Calculations on Ag4ZnSn [#123] with r2SCAN yield a reflectance at 450 nm of 81 %, a reflectance at 550 nm of 80 %, a reflectance at 633 nm of 81 % and a reflectance at 650 nm of 80 %.

With r2SCAN, we obtain for Sr3Pd7Ga2 [R-3m] a ΔHf of -0.74 eV atom⁻¹.

With r2SCAN, we obtain for BaCa2MgZn4 [#166] an average volume per atom of 26.7 Å³ per atom.

With r2SCAN with spin–orbit coupling, we obtain for NaGeBr3 [#161] a valence-band spin splitting of 0.00 meV and a spin-orbit-induced spin splitting in the conduction band of 0.00 meV.

Calculations on Sc3TiRh4 [#123] with r2SCAN yield a mean Bader basin volume V_Bader of Sc of 10.1 Å3, a mean Bader basin volume V_Bader of Ti of 9.6 Å3 and a mean Bader basin volume V_Bader of Rh of 22.3 Å3.

Calculations on Na2Pd6P [#225] with r2SCAN yield a ΔHf of -0.40 eV atom⁻¹.

Calculations on Rb2NaCrI6 [#12] with r2SCAN+U+rVV10 yield a conduction-band effective mass along b of 2.8 m₀ and an electron effective mass perpendicular to the bc plane of 37 m₀.

Calculations on TiTaP2 [P-3m1] with r2SCAN yield a lightness in the CIE L*a*b* color space of 76, a CIE 1976 a* coordinate of 0.00, a CIELAB b* of 2 and a C* value in CIELAB color space of 2.